| Formula | System | Functional | Remark | Result |
|---|---|---|---|---|
| amorphous InGaO_x (In/Ga = 1/1) | O atom (bonded to 1 In and 2 Ga at 1.80 to 2.18 Å), pristine, quenched model 6 | r²SCAN | such values missed their lab check; a learned potential made the glass | quadrupole coupling C_Q of ¹⁷O 5.27 MHz; field-gradient asymmetry η 0.72 |
| amorphous In-Zn oxide (In:Zn = 5:1) | O atom (bonded to 3 In and 1 Zn; 2.94 Å from the defect) at an O vacancy (charge 0; the missing O was bonded to 1 In and 2 Zn; nearest metals Zn at 1.6 Å, Zn at 1.6 Å, In at 1.8 Å, In at 3.1 Å and In at 3.6 Å) | HSE06 on r2SCAN geometries | such values missed their lab check; a learned potential made the glass | quadrupole coupling C_Q of ¹⁷O 2.14 MHz |
| amorphous InGaO_x (In/Ga = 2/1) | O atom (bonded to 3 Ga at 1.89 to 2.01 Å), pristine, quenched model 8 | HSE06 on r2SCAN geometries | such values missed their lab check; a learned potential made the glass | quadrupole coupling C_Q of ¹⁷O 5.54 MHz |
| amorphous multicomponent oxide with In, Ga and Zn cations in a mole ratio of 2:1:3 | O atom (bonded to 3 In and 1 Zn; 2.59 Å from the defect) at interstitial H (charge -1; as H on metal; nearest metals In at 1.9 Å, In at 2.5 Å, In at 2.5 Å, Zn at 2.5 Å and Ga at 2.7 Å) | HSE06 on r2SCAN geometries | such values missed their lab check; a learned potential made the glass; usually not the lowest form at this charge | quadrupole coupling C_Q of ¹⁷O 1.48 MHz |
| amorphous multicomponent oxide with In, Ga and Zn cations in a mole ratio of 5:1:6 | O atom (bonded to 2 In and 2 Zn; 3.34 Å from the defect) at an O vacancy (charge +2; the missing O was bonded to 1 In, 1 Ga and 2 Zn; nearest metals Zn at 1.9 Å, Zn at 2.2 Å, Ga at 2.4 Å, In at 2.6 Å and Zn at 3.1 Å) | HSE06 on r2SCAN geometries | such values missed their lab check; a learned potential made the glass; the sign means little, as η is near 1 | quadrupole coupling C_Q of ¹⁷O -3.50 MHz |
| amorphous multicomponent oxide with In, Ga and Zn cations in a mole ratio of 10:1:1 | O atom (bonded to 2 Ga and 1 Zn; 2.88 Å from the defect) at interstitial H (charge -1; as H on metal; nearest metals In at 1.9 Å, In at 2.1 Å, Ga at 2.3 Å, Ga at 2.6 Å and In at 2.8 Å) | LAK on r2SCAN geometries | such values missed their lab check; a learned potential made the glass; usually not the lowest form at this charge | quadrupole coupling C_Q of ¹⁷O 3.57 MHz |
| amorphous multicomponent oxide with In, Ga and Zn cations in a mole ratio of 1:3:6 | O atom (bonded to 1 In, 1 Ga and 2 Zn at 1.86 to 2.17 Å), pristine, quenched model 6 | r²SCAN | such values missed their lab check; a learned potential made the glass | quadrupole coupling C_Q of ¹⁷O 1.44 MHz; field-gradient asymmetry η 0.70 |
| amorphous InZnO_x (In/Zn = 2/1) | O atom (neighbours Zn at 1.97 Å (which has 4 O), In at 2.15 Å (4 O), In at 2.22 Å (6 O), In at 2.34 Å (6 O); 2.69 Å from the defect) at an O vacancy (charge +2; the missing O was bonded to 3 In; nearest metals In at 2.0 Å, In at 2.5 Å, In at 3.4 Å, In at 3.5 Å and In at 3.7 Å) | r²SCAN | such values missed their lab check; a learned potential made the glass; the sign means little, as η is near 1 | quadrupole coupling C_Q of ¹⁷O 3.87 MHz; field-gradient asymmetry η 0.97 |
| amorphous multicomponent oxide with In, Ga and Zn cations in a mole ratio of 1:1:4 | O atom (bonded to 1 Ga and 3 Zn; 3.65 Å from the defect) at interstitial H (charge +1; as a hydroxyl; nearest metals Zn at 2.3 Å, Ga at 2.4 Å, Zn at 2.5 Å, Ga at 2.6 Å and Zn at 3.1 Å) | r²SCAN | such values missed their lab check; a learned potential made the glass; includes a lasting rearrangement of the glass | quadrupole coupling C_Q of ¹⁷O -2.13 MHz; field-gradient asymmetry η 0.62 |
| amorphous GaZnO_x (Ga/Zn = 2/1) | O atom (neighbours Ga at 1.82 Å (which has 4 O), Zn at 1.92 Å (4 O), Zn at 1.94 Å (5 O); 2.74 Å from the defect) at interstitial H (charge -1; as H on metal; nearest metals Ga at 1.6 Å, Ga at 2.7 Å, Zn at 2.8 Å, Zn at 3.0 Å and Ga at 3.0 Å) | HSE06 on r2SCAN geometries | such values missed their lab check; a learned potential made the glass; usually not the lowest form at this charge; includes a lasting rearrangement of the glass | quadrupole coupling C_Q of ¹⁷O 4.03 MHz; field-gradient asymmetry η 0.53 |
| amorphous multicomponent oxide with In, Ga and Zn cations in a mole ratio of 4:1:1 | O atom (bonded to 2 In and 1 Ga; 2.77 Å from the defect) at an O vacancy holding one H (charge +1; as H on metal; the missing O was bonded to 4 In; nearest metals In at 2.1 Å, In at 2.3 Å, In at 2.5 Å, In at 2.6 Å and Ga at 3.3 Å) | HSE06 on r2SCAN geometries | such values missed their lab check; a learned potential made the glass | quadrupole coupling C_Q of ¹⁷O 5.97 MHz |
| amorphous multicomponent oxide with In, Ga and Zn cations in a mole ratio of 1:3:2 | O atom (bonded to 2 Ga and 1 Zn; 2.79 Å from the defect) at an O vacancy (charge +2; the missing O was bonded to 1 In and 2 Ga; nearest metals Ga at 2.4 Å, In at 2.5 Å, Ga at 2.5 Å, Zn at 2.9 Å and Zn at 3.3 Å) | r²SCAN | such values missed their lab check; a learned potential made the glass | quadrupole coupling C_Q of ¹⁷O 3.84 MHz; field-gradient asymmetry η 0.56 |